{"formula": "zircon-type HfO4Si", "case": "N–Y defect pair (N_{O}–Y_{Hf}), most stable geometry for each charge state", "xc": "HSE06", "remark": "the supercell may bias an open shell's anisotropy; not checked against measurements", "rate of change of formation energy with (001) in-plane biaxial tensile strain at charge 0 [meV/%]": -220, "strain derivative of the defect formation energy for uniaxial stress along [100] (tensile strain positive), charge state 0, minimum over defect orientations [meV/%]": -140, "strain derivative of the defect formation energy for uniaxial stress along [100] (tensile strain positive), charge state 0, maximum over defect orientations [meV/%]": -69}
{"formula": "cassiterite (O2Sn)", "case": "Cr substituting for Sn (Cr_{Sn}), most stable geometry for each charge state", "xc": "DD-r2SCAN", "remark": "the spin is unsure; the supercell may bias an open shell's anisotropy; not checked against measurements", "formation energy shift per percent of tensile biaxial (001) strain, q = +1, at E_F = E_V [meV/%]": 152, "rate of change of formation energy with axial tensile strain, stress applied along [100] only, charge +1, electron chemical potential at the valence band maximum [meV/%]": 30}
{"formula": "baddeleyite-type HfO2", "case": "Mg–Ti defect pair (Mg_{Hf}–Ti_{Hf}), most stable geometry for each charge state", "xc": "DD-r2SCAN", "remark": "the pair may not be bound; the supercell may bias an open shell's anisotropy; not checked against measurements", "formation energy shift per percent of tensile biaxial (001) strain, q = -3, at E_F = E_V [meV/%]": -49, "rate of change of formation energy with axial tensile strain, stress applied along [100] only, charge -3, electron chemical potential at the valence band maximum [meV/%]": -139}
{"formula": "alpha-Al2O3", "case": "Hf–O defect pair (Hf_{Al}–O_{i}), most stable geometry for each charge state", "xc": "DD-r2SCAN", "remark": "the supercell may bias an open shell's anisotropy; not checked against measurements", "formation energy shift per percent of tensile biaxial (001) strain, q = +2, at E_F = E_V [meV/%]": -438, "lowest slope of formation energy vs. tensile strain among defect orientations, uniaxial stress along [100], charge +2, Fermi level at the valence band maximum [meV/%]": -187, "max ∂E_form/∂ε for [100] uniaxial stress, tension positive, maximum taken over orientations, charge state q = +2, ε_F = VBM [meV/%]": -136}
{"formula": "β-Ga2O3", "case": "Ti–vacancy defect pair (Ti_{Ga}–V_{Ga}), most stable geometry for each charge state", "xc": "HSE06", "remark": "the supercell may bias an open shell's anisotropy; not checked against measurements", "rate of change of formation energy with (001) in-plane biaxial tensile strain at charge 0 [meV/%]": 164, "slope of defect formation energy vs. axial tensile strain, uniaxial stress in the [100] direction, q = 0 [meV/%]": 13}
{"formula": "HfZrO4", "sg": "Pc", "case": "La on Hf's site next to W on Hf's site, an ordered alloy, in its lowest form at each charge", "xc": "DD-r2SCAN", "remark": "the supercell may bias an open shell's anisotropy; not checked against measurements", "rate of change of formation energy with (001) in-plane biaxial tensile strain at charge 0 [meV/%]": -182, "slope of defect formation energy vs. axial tensile strain, uniaxial stress in the [100] direction, q = 0 [meV/%]": -49}
{"formula": "fluorite CaF2", "case": "La–O defect pair (La_{Ca}–O_{F}), most stable geometry for each charge state", "xc": "HSE06", "remark": "the supercell may bias an open shell's anisotropy; not checked against measurements", "minimum dE_f/dε over defect orientations for biaxial tensile strain in the (001) plane, q = +1, E_F at the VBM [meV/%]": -135, "biaxial strain coefficient of the defect formation energy ((001) plane, tensile positive), highest value over all orientations, charge state +1, Fermi energy at the valence-band edge [meV/%]": -73, "lowest slope of formation energy vs. tensile strain among defect orientations, uniaxial stress along [110], charge +1, Fermi level at the valence band maximum [meV/%]": -35, "max ∂E_form/∂ε for [110] uniaxial stress, tension positive, maximum taken over orientations, charge state q = +1, ε_F = VBM [meV/%]": -18}
{"formula": "ZrSiO4", "sg": "I41/amd", "case": "La on Zr's site next to interstitial H, in its lowest form at each charge", "xc": "HSE06", "remark": "the supercell may bias an open shell's anisotropy; not checked against measurements", "formation energy shift per percent of tensile biaxial (001) strain, q = +2, at E_F = E_V [meV/%]": -261, "lowest slope of formation energy vs. tensile strain among defect orientations, uniaxial stress along [100], charge +2, Fermi level at the valence band maximum [meV/%]": -143, "max ∂E_form/∂ε for [100] uniaxial stress, tension positive, maximum taken over orientations, charge state q = +2, ε_F = VBM [meV/%]": -106}
{"formula": "Si2N2O", "sg": "Cmc21", "case": "B on Si's site next to B on Si's site, in its lowest form at each charge", "xc": "r²SCAN", "remark": "the supercell may bias an open shell's anisotropy; not checked against measurements", "formation energy shift per percent of tensile biaxial (001) strain, q = -1, at E_F = E_V [meV/%]": 248, "rate of change of formation energy with axial tensile strain, stress applied along [100] only, charge -1, electron chemical potential at the valence band maximum [meV/%]": 91}
{"formula": "monoclinic O2Zr", "case": "N–Nb defect pair (N_{O}–Nb_{Zr}), most stable geometry for each charge state", "xc": "r²SCAN", "remark": "the pair may not be bound; the supercell may bias an open shell's anisotropy; not checked against measurements", "formation energy shift per percent of tensile biaxial (001) strain, q = -2, at E_F = E_V [meV/%]": -101, "rate of change of formation energy with axial tensile strain, stress applied along [100] only, charge -2, electron chemical potential at the valence band maximum [meV/%]": -111}
{"formula": "rhombohedral AlLaO3", "sg": "R-3c", "case": "vanadium substituting for Al, most stable geometry for each charge state", "xc": "DD-r2SCAN", "remark": "rough, as the host's stress is far from linear; the supercell may bias an open shell's anisotropy; not checked against measurements", "rate of change of formation energy with (001) in-plane biaxial tensile strain at charge 0 [meV/%]": -156, "strain derivative of the defect formation energy for uniaxial stress along [100] (tensile strain positive), charge state 0, minimum over defect orientations [meV/%]": -37, "strain derivative of the defect formation energy for uniaxial stress along [100] (tensile strain positive), charge state 0, maximum over defect orientations [meV/%]": -36}
{"formula": "β-N4Si3", "case": "Fe at an interstitial site (Fe_{i}), most stable geometry for each charge state", "xc": "r²SCAN", "remark": "the supercell may bias an open shell's anisotropy; not checked against measurements", "formation energy shift per percent of tensile biaxial (001) strain, q = +2, at E_F = E_V [meV/%]": -78, "lowest slope of formation energy vs. tensile strain among defect orientations, uniaxial stress along [100], charge +2, Fermi level at the valence band maximum [meV/%]": -30, "max ∂E_form/∂ε for [100] uniaxial stress, tension positive, maximum taken over orientations, charge state q = +2, ε_F = VBM [meV/%]": -12}